Task: estimate the r2SCAN+rVV10 result for SnPbSeTe (P4/nmm) (+1.5% biaxial strain in the (001) plane).
Answer: average in-plane stress (σxx + σyy)/2 (tensile > 0) 1.876 GPa

Q: What does r2SCAN meta-GGA give for monoclinic Ag-Au-In compound Ag₃Au₃In₂ (C2, no. 5) ((001) in-plane biaxial strain of +3%, no out-of-plane cell relaxation)?
A: The average in-plane stress (σxx + σyy)/2 (tensile > 0) is 5.423 GPa.

Q: What does DFT (PBEsol) give for In8As7Sb (P-4m2) (+3.6% biaxial strain in the (001) plane)?
A: The average in-plane stress (σxx + σyy)/2 (tensile > 0) is 2.207 GPa.

Task: estimate the r2SCAN meta-GGA result for orthorhombic ordered Ga₀.₅Al₀.₅Bi (Pmm2, no. 25) (+3% equibiaxial strain in (001)).
Answer: average in-plane stress (σxx + σyy)/2 (tensile > 0) 1.843 GPa

Q: What does DFT (PBEsol) give for orthorhombic PbMgSn₃Se₂Te₃ (Amm2, no. 38) (-0.5% equibiaxial strain in (001))?
A: The average in-plane stress (σxx + σyy)/2 (tensile > 0) is -0.717 GPa.

Task: estimate the r2SCAN meta-GGA result for triclinic Cu₄P₃S₄ (P-1, no. 2) ((001) in-plane biaxial strain of -2.4%, no out-of-plane cell relaxation).
Answer: average in-plane stress (σxx + σyy)/2 (tensile > 0) -3.513 GPa

Task: estimate the DFT (PBEsol) result for trigonal Co-Pt compound CoPt (P-3m1, no. 164) (+0.5% equibiaxial strain in (0001)).
Answer: average in-plane stress (σxx + σyy)/2 (tensile > 0) 2.486 GPa

Q: What does r2SCAN meta-GGA give for monoclinic Lu₃ScGe₄ (lutetium scandium germanide) (Cm, no. 8) (-2% equibiaxial strain in (010))?
A: The average in-plane stress (σxx + σyy)/2 (tensile > 0) is -4.309 GPa.

Q: What does HSE06 hybrid DFT give for tetragonal Sb₂InSn (P4/mmm, no. 123) (-2% equibiaxial strain in (001))?
A: The average in-plane stress (σxx + σyy)/2 (tensile > 0) is -3.744 GPa.

Task: estimate the DFT (PBEsol) result for orthorhombic Ag-Cu-Co-Sn compound AgCu₄CoSn₂ (Pmm2, no. 25) ((010) in-plane biaxial strain of +2%, no out-of-plane cell relaxation).
Answer: average in-plane stress (σxx + σyy)/2 (tensile > 0) 5.286 GPa

Task: estimate the r2SCAN+rVV10 result for tetragonal NbCoSe₂ (niobium cobalt selenide) (P-4m2, no. 115) (+3.6% equibiaxial strain in (001)).
Answer: average in-plane stress (σxx + σyy)/2 (tensile > 0) 4.211 GPa

Task: estimate the r2SCAN meta-GGA result for L21 MnCo₂Ge (-1.5% equibiaxial strain in (001)).
Answer: average in-plane stress (σxx + σyy)/2 (tensile > 0) -4.316 GPa